DFT results

Compound; Case; Functional; Remark; Result
OH-terminated α-cristobalite SiO2(101) bearing 4.9 single Si–OH groups per square nanometer; "Si atom (in H3OSi; bonded to 2 H and O, and to O of the surface) of the adsorbed product of the step O-SiH2I* + H2O → O-SiH2(OH)* + HI (earlier: SiH2I2 binds at O-H and loses I as HI), at a coverage of 0.61/nm²"; r2SCAN on r2SCAN+rVV10 geometries; the product may have lower forms; "ground-state Bader charge of Si 2.94 e; Bader charge on Si in the core-hole state, including the charge of the hole 2.62 e; Bader electron gain ΔN of the adsorbate in response to core ionization (overestimates the transferred charge) 0.23"
Si(100)-(2×1) with the dangling bond of every dimer atom saturated by one H; "surface Si atom (bonded to 3 Si, and to C of the adsorbate; 0.6 Å below the adsorbate-free surface's top heavy atom; one of 2 alike) beside intact adsorbed CH2, at a coverage of 0.85/nm²"; r2SCAN on r2SCAN+rVV10 geometries; "at best metastable, as a reacted form is lower; a bond of the surface opens"; "ground-state Bader charge of Si 0.74 e; Bader charge on Si in the core-hole state, including the charge of the hole -0.71 e"